COOH adsorbed on CH2CHCH2-precovered Mo(321) with 2.7 CH2CHCH2 per nm² (surface cell area 1.11 nm²) was studied in rev-vdW-DF2, where its shortest interfacial O–Mo bond, adsorbate O to surface Mo equals 2.16 Å, its shortest interfacial C–Mo bond, adsorbate C to surface Mo equals 2.07 Å, its maximum O–C bond distance in the adsorbate equals 1.43 Å and its O-H bond length of the adsorbed species equals 0.98 Å.